| Formula | Space group | System | Functional | Remark | Result |
|---|---|---|---|---|---|
| hydroxylated monoclinic HfO2 (-111) facet with 2.3 terminal OH and 2.3 μ-OH groups per nm² | - | surface O atom (bonded to 3 Hf, and to Ti of the adsorbate; 1.3 Å below the adsorbate-free surface's top heavy atom) beside intact adsorbed Ti(OMe)4, adsorbate coverage of 0.76 per nm² | PBEsol ΔSCF on r2SCAN+rVV10 geometries | its lab check passed, but had no case like this; a bond of the surface opens | core-level O 1s binding energy (from the vacuum level of the adsorbate-free surface, calibrated to one measured line) 535.80 eV; core-level O 1s binding-energy shift (relative to the substrate's own line) 0.45 eV |
| Ru | P63/mmc | cleavage through a sheet of interstitial H in the (0001) plane, 5.26 H per nm² or 1 per 3 primitive cells of the plane, neutral cell, cut between atomic planes 2.13 Å apart | r2SCAN | - | rigid separation energy (at a rigid opening of 2.2 Å) 4.642 J/m²; rigid separation energy (rigidly separated, far apart) 4.998 J/m² |
| polar Pca2₁ phase of ZrO2 with 6.25 cat.% Ho and compensating vacancies on 1.56% of O sites | - | fully relaxed, one Zr30Ho2O63 SQS, uniform switching through the tetragonal P4_2/nmc structure | r2SCAN+rVV10 | not checked against measurements | switching barrier 31.0 meV per formula unit; energy of the reversed state relative to the start, with the dopants left in place 13.9 meV per formula unit; spontaneous polarization (half the charge switched along c) 48.2 μC/cm² |
| cubic Y2O3 | - | Mn atom occupying an Y lattice site, at the Y site with 6 O neighbors (average distance 2.28 Å), spin moment 4 μB in the 0 charge state and 5 μB in the -1 charge state | HISS | - | mass-weighted displacement ΔQ between the charge states (0/-1) 3.14 amu^½ Å; largest displacement of an atom between the charge states (0/-1) 0.30 Å |
| free-standing (-111) slab of monoclinic (P21/c) ZrO2 with 6 cation layers | - | 2×1 cell, bare, 1 Si_Zr per 89 Å² cell, dopants in the second cation layer | r2SCAN+rVV10 | this method missed its lab check | segregation energy from the film's middle (negative if favorable) -0.127 eV per Si |
| amorphous Ga-Zn oxide (Ga:Zn = 1:5) | - | O atom (bonded to 1 Ga and 3 Zn; 3.28 Å from the defect) at interstitial H (charge -1; as a hydroxyl; nearest metals Zn at 2.4 Å, Zn at 2.5 Å, Zn at 2.6 Å, Zn at 2.6 Å and Zn at 2.8 Å) | LAK on r2SCAN geometries | such values missed their lab check; a learned potential made the glass; it may ionize in a larger cell; metals trap two of the electrons, and in HSE06 such forms are almost never as stable as charge +1; includes a lasting rearrangement of the glass | quadrupole coupling C_Q of ¹⁷O -2.65 MHz |
| scission of the In-O bond of In(OH)2(H2O)-OZn(OH)(H2O)2 by HF in aqueous medium, with In(OH)2(H2O)-OZn(OH)(H2O)2 a cluster model of an oxide of In, Ga, Zn or Sn such as IGZO or ITO | - | explicit solvation by 3 further H2O, 1 mol dm⁻³ etchant, mechanism in which the metal first coordinates the new ligand | PBE0-D3(BJ)/SMD//B3LYP-D4 | this method missed its lab check; includes the metal's uptake of water; the metal may hold too few waters; forms with a further bridge, which can be much lower, were left out | Gibbs energy of the reactant complex relative to the separated reactants (25 °C) -24.4 kJ/mol; Gibbs energy of the first transition state relative to the separated reactants (In-F forms, 25 °C) -5.5 kJ/mol; Gibbs energy of the intermediate relative to the separated reactants (with the bond whole and a new group other than water on the metal, 25 °C) -35.6 kJ/mol; Gibbs energy of the second transition state relative to the separated reactants (In-O breaks, 25 °C) -0.4 kJ/mol; Gibbs energy of the product complex relative to the separated reactants (25 °C) -21.3 kJ/mol |
| ZnSnO3 (amorphous) | - | reaction Sn-O + H2 → Sn-H + H-O of one molecule with one Sn-O bond, via the lowest-energy TS located among the bonds studied | r2SCAN+rVV10 | barely checked against measurements; a learned potential made the glass; probably about 0.2 eV too low, to judge by coupled cluster on molecules; the search is unsure in glasses with a metal; reducing the cations instead may be far more favourable; the molecule may have easier ways to react; the attacked bond doesn't fully break; a higher saddle may lie on the way | activation barrier (from the molecule's lowest state beside the bond) 0.44 eV |
| α-cristobalite SiO2(101) slab with 4.9 single Si–OH groups per square nanometer of surface | - | reaction O-InEt2* + NH3 → O-InEt(NH2)* + C2H6 (co-reactant's ligand exchange; following O-H* + InEt3 → O-InEt2* + C2H6; the grafted In is bonded to one O and one OH of the surface), A_cell = 1.63 nm² | r2SCAN+rVV10 | charges from the smooth valence density | Bader charge of the reacting O atom at the transition state -1.49 e; Bader charge of the reacting In atom at the transition state 1.57 e; Bader charge of the reacting C atom at the transition state -0.30 e; Bader charge of the reacting N atom at the transition state -1.37 e |
| Mo3Si | Pm-3n | Cl migration by the interstitial mechanism | r2SCAN + harmonic transition-state theory | not checked against measurements; one hop wasn't confirmed by a DFT saddle, so a barrier may be higher; most of the impurity would be trapped at vacancies, so a measured diffusivity would be lower | log10 of the diffusivity in m²/s (100 °C) -10.7; log10 of the diffusivity in m²/s (400 °C) -9.0; log10 of the diffusivity in m²/s (800 °C) -8.3; activation energy of diffusion (Arrhenius slope at 400 °C) 0.26 eV; log10 of the diffusion prefactor D0 in m²/s (400 °C) -7.1 |
| (001)-oriented anatase TiO2 after surface hydroxylation (4.7 × 10¹⁴ terminal OH groups/cm²) | - | Ti atom (in C8H19O3Ti; bonded to 3 O, and to 2 O of the surface) of the adsorbed product of the step O-Ti(OtBu)3* + H2O → O-Ti(OH)(OtBu)2* + tBuOH (earlier: Ti(OtBu)4 binds at O-H and loses OtBu as tBuOH), adsorbate coverage of 0.78 per nm² | HSE06 ΔSCF on r2SCAN+rVV10 geometries | not checked against measurements; the real surface's full reconstruction is left out; the product may have lower forms; less sure for a transition metal in a compound | core-level Ti 2p3/2 binding-energy shift (relative to Ti bonded to 4 O in gaseous Ti(OtBu)4) 0.79 eV |
| wurtzite ZnO | P63mc | Te on O's site, charge +1, spin 1/2, about C1 symmetry, nucleus: Zn with 3 O at 1.94 to 1.95 Å and 1 Te at 2.64 Å, 2.64 Å from the atom with the most spin | DD-PBE0 on HSE06 geometries | - | quadrupole coupling eQVzz/h of ⁶⁷Zn 37.0 MHz; net spin on the atom (in its Voronoi cell) 0.063 electrons |
| nitrogen dangling bond with three Ga neighbours plus an added F atom, near the interface of SiO2 grown on the polar faces of Al0.25Ga0.75N | - | 1.1 Å deep in Al0.25Ga0.75N, interface 2, N-face (000-1) Al0.25Ga0.75N/SiO2 | HISS | one site in one model; the defect moves or rebonds away from this site; the site was built around H, so may be tight; a lower structure may be missing; the passivant also bonds to other atoms; not checked against measurements | binding energy (positive if bound) relative to a free F atom (charge +1 before and after) -0.49 eV; binding energy (positive if bound) relative to a free F atom (Fermi level at the VBM of Al0.25Ga0.75N) -0.49 eV |
| HfZrO4 | Pc | N on O's site next to N on O's site, polar orthorhombic phase, Hf and Zr in alternate (001) planes, charge +3, spin 1/2, on the O site with 2 Hf and 1 Zr at a mean 2.11 Å and the O site with 2 Hf and 2 Zr at a mean 2.19 Å, about C1 symmetry, nucleus: O with 2 Zr at 1.97 to 2.15 Å and 1 Hf at 2.09 Å, 3.07 Å from the atom with the most spin | PBEsol on HSE06 geometries | the sign means little, as η is near 1 | quadrupole coupling eQVzz/h of ¹⁷O 0.84 MHz |
| amorphous In-Ga oxide (In:Ga = 1:2) | - | O atom (bonded to 2 Ga; 3.24 Å from the defect) at interstitial H (charge -1; as a hydroxyl; nearest metals Ga at 2.4 Å, In at 2.6 Å, Ga at 2.7 Å, Ga at 2.8 Å and Ga at 3.1 Å) | HSE06 on r2SCAN geometries | such values missed their lab check; a learned potential made the glass; metals trap two of the electrons, and in HSE06 such forms are almost never as stable as charge +1; includes a lasting rearrangement of the glass | quadrupole coupling C_Q of ¹⁷O -6.12 MHz |
| Ge(001)-(2×1) with no spectator adsorbates around the reaction site | - | reaction SnH3* → SnH2* + H* (decomposition of an adsorbed fragment; the group's H moves to a surface Ge atom that is two bonds from its site, and its Sn atom bonds to a surface Ge atom that is two bonds from its site) at the two atoms of one dimer (Ge-SnH3 and Ge-H), in-plane supercell area 2.56 nm² | HSE06-D3(BJ)//r2SCAN+rVV10 | not checked against measurements; a state with two lone dangling bonds may have a lower, spin-polarized form | reaction energy -0.37 eV |
| zinc-blende GaAs | F-43m, #216 | interstitial H atom next to an As-on-Ga antisite, spin magnetic moments of 1 and 0 μB in charge states 0 and -1, respectively | r2SCAN + one-dimensional multiphonon theory with HSE06 coupling | one charge is never the lowest (negative U); such values missed their lab check badly, and real capture can be far faster | direct multiphonon capture cross-section at 300 K (electron capture at charge 0) 1e-14 cm² |
| S-for-Si substitution at the commensurate interface of tetragonal MoSi2(110) with two-layer graphene | - | 0.71 nm² per solute atom, 4:13 coincidence of surface unit cells, 13.9° in-plane rotation, strain in graphene of 2.1% and 1.8% | r2SCAN+rVV10 | not checked against measurements; an idealized interface, with no sites tried inside the graphene | free-surface segregation energy from a substitutional site in bulk MoSi2 (negative if bound) (solute on the MoSi2 fracture surface) -2.56 eV |
| the reaction Rh(EtCp)(cod)* + O* → Rh(EtCp)* + cyclo[CH(O)CH2CH2CHCHCH2CH2CH]* on Rh(211) | - | cod: 1,5-cyclooctadiene | r2SCAN+rVV10//rev-vdW-DF2 | this method puts whole depositions too far uphill; an adsorbate's ring lies on the surface, and has nearly left its metal; the slab's lower magnetic state isn't used | reaction energy (each species adsorbed separately) -0.95 eV |
| amorphous InGaZnO4 with 6.9 OH per nm² | - | band of the O-H stretch of OH bonded to Ga (one mode per cell) at the reacting site after the step O-H* + O-AlCl2* → (O)2AlCl* + HCl (earlier: AlCl3 monomer binds at O-H and loses Cl as HCl), 1.2 nm² cell | r2SCAN+rVV10 | such values missed their lab check in r2SCAN+rVV10; one small patch, and a learned potential made the glass; other bonds also changed, which the equation doesn't show; the product may have lower forms | harmonic wavenumber 3824 cm-1; anharmonic wavenumber (Morse estimate) 3638 cm-1; harmonic wavenumber with D in place of H 2784 cm-1 |
| CH2OH on the (111) surface of iridium precovered with 7.8 CO species per nm² | - | slab cell with a surface area of 1.03 nm² | rev-vdW-DF2 | the layer rearranges into a higher form than its reference, and a lower one may exist | net Bader charge on the adsorbate -0.07 e; work function change on adsorption -0.33 eV; highest harmonic wavenumber of the adsorbate 3584 cm-1 |
| a Si dangling bond (backed by two Si and one O) near the interface of HfO2/SiO2 on Si(001) | - | 0.5 Å into the Si from interface 4, the lower (001) face of Si against SiO2, total charge 0, reaction: Si-H + HF → Si-F + H2 | r2SCAN | one path at one site in one model; not checked against measurements | reaction energy from separated reactants to separated products -1.36 eV |
| clean (1-102) face of Al2O3 in the alpha phase | - | C atom (in C2H3O2; bonded to 3 H and C) of reacted acetic acid (split into C2H3O2 (on Al) and H (on O)), adsorbate coverage of 0.82 per nm² | PBEsol ΔSCF on r2SCAN+rVV10 geometries | other products may be lower | core-level C 1s binding energy (from the vacuum level of the adsorbate-free surface, calibrated to one measured line) 290.80 eV |
| monoclinic ZrO2 (P21/c) alloyed with Ba and W at 3.12% and 3.12% of the metal sites, respectively | - | fully relaxed, single Zr30BaWO64 SQS | HSE06 | not checked against measurements | mean optical permittivity 4.55 |